Calculated properties

With r2SCAN meta-GGA, we obtain for a Ga atom (with a share of the trapped electrons; neighbours O at 1.87, 1.88 and 1.89 Å; nearest metal In at 2.70 Å; 1.62 Å from the defect) at an O vacancy (charge 0; the missing O was bonded to 2 In and 1 Ga; nearest metals Ga at 1.6 Å, In at 1.8 Å, In at 2.4 Å, Ga at 3.4 Å and In at 3.6 Å) in InGaZnO4 (amorphous, low density, 4.75 g/cm³) (remark: a learned potential made the glass) a change in s-orbital occupation in the atomic sphere relative to the same atom in the defect-free structure of 0.07.